Computed values

r2SCAN + Boltzmann transport with a constant mean free path run on CaPtSb (Pnma), r2SCAN structure, axes b < a < c (remark: this method missed its lab check; a component's sign depends on the scattering that is assumed; so anisotropic that a polycrystal's value can lie far from the mean) finished: low-field Hall coefficient R0 for H ∥ a at T = 295 K = 5.84 ×10⁻¹⁰ m³/C, ordinary RH at 295 K (H ∥ b, low-field limit, negative if electron-like) = -2.54 ×10⁻¹⁰ m³/C, ordinary weak-field Hall coefficient at 295 K with the field along the c axis (negative for electron-like carriers) = 3.39 ×10⁻¹⁰ m³/C, direction-averaged initial slope dρ_H/dB of the ordinary Hall resistivity at 295 K (negative if electron-like) = 2.23 ×10⁻¹⁰ m³/C
r2SCAN with spin–orbit coupling + Boltzmann transport with a constant mean free path run on cubic Sc₃PbB (Pm3̄m, No. 221), crystal structure from r2SCAN (remark: not checked against measurements) finished: three-axis average of the transverse orbital MR at a field-mean free path product of 100 T nm = 7.6 %, three-axis average of the transverse orbital MR at a field-mean free path product of 1000 T nm = 160 %, orbital Δρ/ρ (B ∥ I, three-axis average, Bℓ = 100 T nm) = 4.3 %, orbital Δρ/ρ (B ∥ I, three-axis average, Bℓ = 1000 T nm) = 42 %
ωB97M-V//r2SCAN+rVV10 run on β-ZrF₄(100) slab, ligand transfer F* + HCl → Cl* + HF, which hands Cl to a top Zr atom (originally bonded to 6 F), A = 1.54 nm² per surface cell (remark: not checked against measurements) finished: initial-state adsorption energy E_ads (negative values indicate binding) = -0.60 eV, energy of the separated products relative to the separated reactants = 0.27 eV, energy of the adsorbed products relative to the separated reactants, before desorption = -0.20 eV, desorption energy of the product molecule = 0.47 eV
HSE06 ΔSCF on r2SCAN+rVV10 geometries run on MgO(100) (clean surface), C atom (bonded to H and 2 C; one of 5 alike) of intact adsorbed aniline, θ = 0.71 nm⁻² finished: C 1s XPS peak position on a binding-energy scale zeroed at the adsorbate-free surface's vacuum level and calibrated with one measured line = 289.67 eV